DFT results

Formula	Symmetry	Case	Functional	Remark	Surface energy per unit area [J m-2]
(100) Ca1 Ga3 Rh1 surface	No. 107	film 10.5 angstroms in thickness	hybrid DFT (HSE06)	doubtful: it includes the strain energy of another functional's geometry	1.01